DFT results

Compound & Symmetry & System & Theory & Result \\
\hline
cubic ZnLa$_3$O & Pm-3m & - & SevenNet-l3i5 (machine-learned potential) & longitudinal speed of sound in a polycrystal 3.531 km/s; transverse speed of sound in a polycrystal 1.696 km/s; elastic Debye temperature 191.0 K \\
tetragonal Ba$_2$TiS$_2$Te$_2$ & I4/mmm & at the lattice parameters of Ba$_2$ZrS$_2$Te$_2$ & AM05 & density of states within about 0.2 eV of the Fermi level 0.294 states/eV per atom \\